Calculations on B1 BaS with r2SCAN+rVV10 yield a formation energy from the elements of -2.45 eV atom⁻¹. In experiments on it, the formation enthalpy is -460.2 kJ/mol (298.15 K).